compound, symmetry, case, theory, remark, result
diamond (C), -, "Ru_C, charge -1, spin 1/2, about C3v symmetry, nucleus: C with 4 C at 1.49 to 1.55 Å, 2.7 Å from the atom with the most spin, mean of 3 alike", DD-PBE0 on HSE06 geometries, -, isotropic ¹³C hyperfine coupling constant 13.5 MHz; b(¹³C) (where A∥ = a + 2b) 1.28 MHz; Voronoi spin population of the atom 0.019 electrons
bare α-Al2O3(0001), -, "reaction AlCl3* + NMe3(g) → AlCl3(NMe3)* at a top Al atom (originally bonded to 3 O), 1.37 nm² cell", RPBE//r2SCAN+rVV10, not checked against measurements; a state may be metastable, energy of reaction for ligand uptake 2.27 eV
amorphous In-Ga-Zn-O (In:Ga:Zn = 1:2:1), -, "O atom (neighbours In at 2.12 Å (which has 5 O), In at 2.18 Å (5 O), In at 2.19 Å (5 O), In at 2.23 Å (6 O); 2.71 Å from the defect) at an O vacancy (charge +2; the missing O was bonded to 2 In, 1 Ga and 1 Zn; nearest metals In at 2.3 Å, In at 2.5 Å, Ga at 2.5 Å, Zn at 2.5 Å and In at 3.3 Å)", r2SCAN, such values missed their lab check; a learned potential made the glass, ¹⁷O quadrupole coupling constant (C_Q) -1.32 MHz; electric field gradient asymmetry parameter 0.31
bare Nb(110) surface, -, "ordered monolayer of the amine C8H19N (R-NH2 → RNH2*, R = octyl), molecular coverage 4.34 nm⁻², 1 per periodic cell", BEEF-vdW on rev-vdW-DF2 geometries, this kind of calculation missed its lab check; such changes were mostly too negative, work function shift relative to the uncoated surface -2.54 eV
first intermediate in the aqueous cleavage of the Si-O bond of Si(OH)3-OB(OH)3⁻ (a cluster model of borosilicate glass) by HF2⁻ with NH4⁺, -, "3 further explicit waters, etchant at 1 mol/L, its parts already together, associative path; at this point: adduct", ωB97M-V/SMD//B3LYP-D4, -, Si-O WBO (bond to leaving group) 0.70; net atomic charge of the silicon centre from intrinsic atomic orbitals 1.89 e; partial charge on the leaving oxygen from intrinsic atomic orbital analysis -0.91 e; bond order (Wiberg) of the new Si–F linkage 0.42
H loss from BH₂N(C(CH₃)(NCH₃))(CH₃)* to give BHN(C(CH₃)(NCH₃))(CH₃)* + H* on the Ru(101̄1) facet, -, -, rev-vdW-DF2, -, "B-H bond length in the transition state (breaking bond) 1.83 angstrom; ν_imag of the transition state (magnitude, slab frozen) 555 1/cm; q_Bader(ads) at the TS -0.62 e; zero-point energy correction to the forward activation energy -0.09 eV"
freestanding 1L h-BN, -, "one impact of a neutral 35 eV Ar atom, 0° incidence (along the normal), aimed 0.1 Å from the top B atom, passing a top B at 0.10 Å and a top N at 1.38 Å, slab temperature 0 K, depths from the uppermost host atom, positive into the slab", r2SCAN molecular dynamics, "one trajectory, not a mean", depth of the impinging particle after 65.9 fs of simulation time -0.68 angstrom; depth of the impinging particle after 107.3 fs of simulation time -1.22 angstrom; depth of the impinging particle after 134.6 fs of simulation time -1.84 angstrom
clean TiO₂(110) (rutile), -, "reaction Ti* + 2 B(CH3)3(g) → [2 B in Ti's place, with 2 CH3 adsorbed]* + Ti(CH3)4(g) at a top Ti atom (originally bonded to 5 O), 1.15 nm² surface cell", rev-vdW-DF2//r2SCAN+rVV10, not checked against measurements; a state may be metastable; sensitive to the slab's thickness, energy of reaction for the conversion 2.68 eV
wurtzite CaO with 8 Be on Ca sites in a 16-formula-unit supercell, -, "one special quasirandom structure, stress-free", HSE06 on r2SCAN+rVV10 geometries, not checked against measurements; the rock-salt cell is probably only metastable; the rock-salt cell is partly reconstructed; the wurtzite cell is probably only metastable; the wurtzite cell's phonons weren't tested, energy relative to rock salt -29.2 meV per formula unit
an O vacancy with 2 N in place of 2 O beside it near the interface of amorphous HfO2 on amorphous SiO2, -, 0.3 Å into the amorphous HfO2 from interface 1, HSE06, one site in one model; involves a charge at which two N have bonded as N2 or its anion, "net spin polarization N↑ − N↓ in charge state +3 1 μB; largest local magnetic moment by Hirshfeld analysis, on N, charge state +3 0.42 μB"
bixbyite In₂O₃, Ia3̄, "Tc_In, In site, CN = 6 (O), d_avg = 2.18 Å, M = 2 μB (q = +2), 3 μB (q = +1), metastable at q = +2", r2SCAN, "such barriers missed their lab check, and real ones can be far lower", "classical thermal barrier for electron capture from the 1D configuration-coordinate model, starting charge state +2 0.06 eV; nonradiative electron capture barrier in the Marcus approximation, charge state +2 before capture 0.09 eV"
TS1 for Si–Ge cleavage by HF in the SiGe cluster model Si(GeH₃)(OH)₂-GeH₃ in aqueous solution, -, "1 further explicit water, etchant at 1 mol/L, associative path; at this point: Si-F forms and 2 H transfers", ωB97M-V/SMD//B3LYP-D4, -, Si-Ge WBO (bond to leaving group) 0.91; net atomic charge of the silicon centre from intrinsic atomic orbitals 1.19 e; partial charge on the leaving germanium from intrinsic atomic orbital analysis 0.16 e; Si-F WBO (bond being formed) 0.31
ZnO, -, "Cu_Zn–V_O, charge 0, spin 1/2, about Cs symmetry, nucleus: Zn with 4 O at 1.96 to 2.00 Å, 3.22 Å from the atom with the most spin, mean of 2 alike", HSE06, this charge is never the stable one; the isotropic part lacks core polarization, smallest-magnitude principal value of the ⁶⁷Zn hyperfine tensor -1.27 MHz; ⁶⁷Zn principal hyperfine coupling constant (intermediate in magnitude) -1.50 MHz; zinc-67 hyperfine interaction along the principal axis of strongest coupling -2.13 MHz
metathesis reaction RhF₆ + GeH₄ → RhHF₅ + GeH₃F in the gas phase, -, -, ωB97X-D3(BJ), -, distance between the newly bonded Ge and F atoms in the second product 1.75 angstrom; MBO of the newly formed Ge–F bond in product 2 0.92; Hirshfeld charge on Ge in the second product 0.41 e
added sulfur atom in amorphous TaN, -, "ensemble average over cells, no zero-point contribution", PBEsol on rescaled r2SCAN geometries, "not checked against measurements; the glass itself settled at a saddle, which makes this unsure; one hop may have a higher saddle; leaves out a cell with no converged saddle; for H in metallic glasses such barriers are mostly above the measured ones; a learned potential made the glass", overall activation barrier per atom for permeation from triplet S₂ in the gas phase 2.17 eV
encounter complex of the gas-phase protolysis Hf(N(CH₃)₂)4 + HCOOH → Hf(N(CH₃)₂)3(HCOO) + HN(CH₃)₂, -, S = 0, PBE0-D3(BJ)//ωB97X-D3(BJ), not checked against measurements, enthalpy at 298 K with respect to the infinitely separated reactants -46.6 kJ/mol